Calculated properties

formula, space group, system, measured, theory, remark, result
NiZrGeAs, P4/nmm, +0.75% shear strain between [110] and [001], -, PBEsol, -, electronic DOS in a window of about ±0.2 eV centered on the Fermi energy 0.765 states/eV per atom; spin polarisation of the electronic states near the Fermi level -15.96 %; maximum spin magnetic moment on a single atom 0.118 Bohr magnetons; ΔE vs. the undeformed cell 0.266 meV/atom; shear stress τ 0.744 GPa
MnSn2, I4/mcm, -, "ordered moment = 2.36 μB (CuAl2 (C16) type, for Mn, 77 K, neutron diffraction)", LAK, -, electronic DOS in a window of about ±0.2 eV centered on the Fermi energy 0.560 states/eV per atom; spin polarisation of the electronic states near the Fermi level -32.89 %; maximum spin magnetic moment on a single atom 3.729 Bohr magnetons
Fe7Sn, I4/mmm, -3% uniaxial strain along [001], -, r2SCAN, -, electronic DOS in a window of about ±0.2 eV centered on the Fermi energy 0.487 states/eV per atom; spin polarisation of the electronic states near the Fermi level -29.46 %; maximum spin magnetic moment on a single atom 2.692 Bohr magnetons
Bi3CoCu, No. 186, -, -, SCAN+rVV10, -, electronic DOS in a window of about ±0.2 eV centered on the Fermi energy 0.764 states/eV per atom
Ru4CuGa5, P4/mmm, -, -, PBEsol, -, electronic DOS in a window of about ±0.2 eV centered on the Fermi energy 0.627 states/eV per atom; Voigt–Reuss–Hill shear modulus 84.64 GPa; Young's modulus (Voigt–Reuss–Hill average) 222.7 GPa; C11 288.9 GPa; C12 162.7 GPa; C13 151.5 GPa
delafossite CoO2Pd, No. 166, "+2% [0001] uniaxial strain, lateral dimensions fixed", -, PBEsol, -, electronic DOS in a window of about ±0.2 eV centered on the Fermi energy 0.203 states/eV per atom; ⟨vF⟩ 4.338 10⁵ m/s; ΔE vs. the undeformed cell 6.593 meV/atom; uniaxial tensile stress (negative in compression) 10.72 GPa
NiAs-type NbS, -, -2.25% [11-20] uniaxial strain, -, HSE06, -, electronic DOS in a window of about ±0.2 eV centered on the Fermi energy 0.549 states/eV per atom; ⟨vF⟩ 6.499 10⁵ m/s; ΔE vs. the undeformed cell 4.248 meV/atom; uniaxial tensile stress (negative in compression) -4.206 GPa
Zr3Ti3Sn2Ga, P-62m, -, -, r2SCAN+SOC, -, electronic DOS in a window of about ±0.2 eV centered on the Fermi energy 0.739 states/eV per atom
Pt5CuP, P4/mmm, +1.2% uniaxial strain along [100], -, LAK, -, electronic DOS in a window of about ±0.2 eV centered on the Fermi energy 0.716 states/eV per atom
D022 Al3Ti, -, -, -, LAK, -, electronic DOS in a window of about ±0.2 eV centered on the Fermi energy 0.402 states/eV per atom; ⟨vF⟩ 5.117 10⁵ m/s
PdSiY, No. 194, -, -, r2SCAN, doubtful: it relaxed to a cell whose proportions differ from the given one's by over 8%, electronic DOS in a window of about ±0.2 eV centered on the Fermi energy 0.747 states/eV per atom; Voigt–Reuss–Hill shear modulus 39.65 GPa; Young's modulus (Voigt–Reuss–Hill average) 105.9 GPa; C11 194.9 GPa; C12 114.1 GPa; C13 80.35 GPa
Au4Ga3Bi3, P3m1, -0.5% biaxial strain in the (0001) plane, -, LDA, -, electronic DOS in a window of about ±0.2 eV centered on the Fermi energy 0.426 states/eV per atom
Ag2AlTi, No. 225, -, -, LDA, -, electronic DOS in a window of about ±0.2 eV centered on the Fermi energy 0.557 states/eV per atom; ⟨vF⟩ 4.061 10⁵ m/s; Voigt–Reuss–Hill shear modulus 33.90 GPa; Young's modulus (Voigt–Reuss–Hill average) 94.25 GPa; C11 150.9 GPa; C12 138.7 GPa
Ba2PdNiSb2, P-6m2, +2.4% biaxial strain in the (0001) plane, -, v2-sregTM, -, electronic DOS in a window of about ±0.2 eV centered on the Fermi energy 0.807 states/eV per atom; spin polarisation of the electronic states near the Fermi level -32.26 %; maximum spin magnetic moment on a single atom 0.354 Bohr magnetons
Co3CuTa2, No. 166, -, -, mBEEF, -, electronic DOS in a window of about ±0.2 eV centered on the Fermi energy 0.837 states/eV per atom
Al6MgSc, No. 123, +0.5% biaxial strain parallel to (001), -, rev-vdW-DF2, -, electronic DOS in a window of about ±0.2 eV centered on the Fermi energy 0.427 states/eV per atom; ΔE vs. the undeformed cell 0.502 meV/atom; average in-plane stress (tensile positive) 0.789 GPa
InS, No. 225, pressurized to 1.5 GPa, -, r2SCAN, -, electronic DOS in a window of about ±0.2 eV centered on the Fermi energy 0.459 states/eV per atom; ⟨vF⟩ 8.099 10⁵ m/s
Au2CuIn, No. 59, -, -, r2SCAN, -, electronic DOS in a window of about ±0.2 eV centered on the Fermi energy 0.292 states/eV per atom
B1 CdO, -, -, -, PBEsol, -, electronic DOS in a window of about ±0.2 eV centered on the Fermi energy 0.249 states/eV per atom; ⟨vF⟩ 2.298 10⁵ m/s
FeMnSn2, No. 123, -, -, LDA, not the ground state, electronic DOS in a window of about ±0.2 eV centered on the Fermi energy 1.168 states/eV per atom; ⟨vF⟩ 2.562 10⁵ m/s; spin polarisation of the electronic states near the Fermi level -41.07 %; maximum spin magnetic moment on a single atom 2.346 Bohr magnetons
C3Cr2Y2, No. 12, "+2% (001) biaxial strain, out-of-plane dimension fixed", -, MS-B86bl, -, electronic DOS in a window of about ±0.2 eV centered on the Fermi energy 0.671 states/eV per atom; ΔE vs. the undeformed cell 11.53 meV/atom; average in-plane stress (tensile positive) 6.562 GPa
FeTe, No. 194, -, FeTe (P4/nmm): ordered moment = 2 μB (for Fe), r2SCAN, -, electronic DOS in a window of about ±0.2 eV centered on the Fermi energy 0.852 states/eV per atom; ⟨vF⟩ 3.579 10⁵ m/s; spin polarisation of the electronic states near the Fermi level -42.65 %; maximum spin magnetic moment on a single atom 2.846 Bohr magnetons
IrO6SnSr2, No. 12, -, -, BEEF-vdW, -, electronic DOS in a window of about ±0.2 eV centered on the Fermi energy 0.469 states/eV per atom; spin polarisation of the electronic states near the Fermi level -69.77 %; maximum spin magnetic moment on a single atom 0.584 Bohr magnetons
AlLaO6Pt, No. 149, -, -, MS2, -, electronic DOS in a window of about ±0.2 eV centered on the Fermi energy 0.901 states/eV per atom